| Crystal | Space group | Functional | Largest eigenvalue of κ_lat (r2SCAN, phonon BTE, T = 300 K) [W m⁻¹ K⁻¹] |
|---|---|---|---|
| CsLaZnTe3 | Cmcm | r²SCAN+rVV10 | 1.45 |